| Compound | Symmetry | Theory | Remark | top zone-centre optical mode [cm^-1] |
|---|---|---|---|---|
| As2 F7 Hf1 Pr3 | P63/mmc, hexagonal | r2SCAN | without LO-TO splitting | 476 |
| Mn2 O6 Ti1 | C2/m, monoclinic | PBEsol+U | without LO-TO splitting | 783 |
| ScC2O4N2H4F | P4/n | HSE06 | without LO-TO splitting | 3647 |
| As1 Mg1 P1 Sn1 | I212121, orthorhombic | HSEsol | without LO-TO splitting | 349 |